I-exchanged Si(100)-(2×1):H (one H per dimer atom) with 0.8 H per nm² converted to I, reaction H(surface) + HI(g) → I(surface) + H2(g), 1.18 nm² cell by RPBE//r2SCAN+rVV10 (remark: r2SCAN+rVV10 missed its lab check on metals) → mean reaction energy (from zero up to this coverage) -0.68 eV